Computed values

Sc-substituted AlN in the layered hexagonal phase, kept flat, with Sc at 16.7% cation-site occupancy, +1% biaxial strain relative to the wurtzite phase's (0001) plane, one Al40Sc8N48 SQS cell; GGA-PBEsol (remark: not checked against measurements); a-axis length 3.219 Å; unit-cell dimension along the c axis 4.388 Å
ordered Hf0.5Zr0.5O2 (Pc), H–Y defect pair (H_{i}–Y_{Zr}), ferroelectric orthorhombic phase with alternating (001) planes of Hf and Zr, q = 0; r2SCAN meta-GGA (remark: such values missed their lab check); O 1s XPS binding energy shift from the pristine host (initial-state approximation, one atom 1.4 Å away from the defect center) 1.58 eV; O 1s XPS binding energy shift from the pristine host (initial-state approximation, one atom 1.8 Å away from the defect center) -0.16 eV; O 1s XPS binding energy shift from the pristine host (initial-state approximation, one atom 2.1 Å away from the defect center) -0.16 eV; O 1s XPS binding energy shift from the pristine host (initial-state approximation, one atom 2.5 Å away from the defect center) 0.06 eV; O 1s XPS binding energy shift from the pristine host (initial-state approximation, one atom 2.6 Å away from the defect center) -0.38 eV; O 1s XPS binding energy shift from the pristine host (initial-state approximation, one atom 2.8 Å away from the defect center) -0.21 eV
α-cristobalite SiO2(101) with 4.9 Q³ silanols/nm², O atom (in C4H10AlO4; bonded to C and O) of the adsorbed product of the step O-AlMe(OiPr)* + O3 → O-AlMe(OCMe2-OOOH)* (earlier: AlMe2(OiPr) monomer binds at O-H and loses Me as CH4), coverage 0.61 × 10¹⁴ cm⁻²; HSE06 ΔSCF on r2SCAN+rVV10 geometries (remark: its lab check passed, but had no case like this; the product may have lower forms); O 1s binding energy (referenced to the vacuum level of the adsorbate-free surface, calibrated to one measured line) 538.84 eV; O 1s CLS relative to the substrate component 0.89 eV
NbP (I41md), free-standing 0.67 nm thick (100) film, 4 atomic layers, 300 K, current along [010]; PBEsol + non-self-consistent spin-orbit coupling on rescaled r2SCAN geometries (remark: not checked against measurements); Sharvin conductance per width GSh/W at a Fermi-level offset of -0.2 eV 4.25 G₀/nm; Sharvin conductance per width GSh/W at a Fermi-level offset of -0.1 eV 3.63 G₀/nm; Sharvin conductance per width GSh/W at a Fermi-level offset of +0.1 eV 4.54 G₀/nm; Sharvin conductance per width GSh/W at a Fermi-level offset of +0.2 eV 3.45 G₀/nm